First-principles data

According to HSE06, a C dangling bond (backed by three Si) with added NH2 near the interface of Al2O3 on 4H-SiC(0001) (1.1 Å inside 4H-SiC from interface 2, Al2O3/4H-SiC on the (000-1) C face) (remark: one site in one model; the site was built around H, so may be tight; a lower structure may be missing; the passivant also bonds to other atoms; its depth differs with its charge; not checked against measurements) has a passivation reaction energy (negative if exothermic) exchanging atoms with N2 molecules and H2 molecules (Fermi level at mid-gap of 4H-SiC) of -0.39 eV and a passivation reaction energy (negative if exothermic) from NH3, releasing 1/2 H2, Fermi level at mid-gap of 4H-SiC of 0.72 eV.

According to HISS, a V_O+NH defect near the interface of a-Al2O3 on β-Ga2O3(-201) (1.1 angstroms inside the Al2O3 (amorphous) from interface 1) (remark: one site in one model; a lower structure may be missing; not checked against measurements) has a passivation reaction energy (negative if exothermic) exchanging atoms with N2 molecules and H2 molecules (Fermi level at mid-gap of β-Ga2O3) of -0.73 eV and a passivation reaction energy (negative if exothermic) from NH3, releasing H2 (Fermi level at mid-gap of β-Ga2O3) of 0.49 eV.

According to r2SCAN, an interfacial O-vacancy–NH complex at the GeO2/Ge(001) heterojunction (0.4 angstroms inside the GeO2 (amorphous) from interface 1) (remark: one site in one model; not checked against measurements) has a passivation reaction energy (negative if exothermic) exchanging atoms with N2 molecules and H2 molecules at a Fermi level at mid-gap of Ge of -1.32 eV and a ΔEr of passivation by NH3 releasing H2 (ΔEr < 0 exothermic), EF = midgap of Ge of -0.33 eV.

According to HISS, a regular Si-Si bond with added NH near the interface of SiO2 on relaxed Si0.25Ge0.75(001) (within Si0.25Ge0.75, 0.7 Å from interface no. 2) (remark: one site in one model; a lower structure may be missing; not checked against measurements) has a ΔE_rxn for passivation against N2 and H2 molecules at a mid-gap EF of Si0.25Ge0.75 (negative exothermic) of -1.50 eV and a passivation reaction energy (negative if exothermic) from NH3, releasing H2 (Fermi level at mid-gap of Si0.25Ge0.75) of -0.28 eV.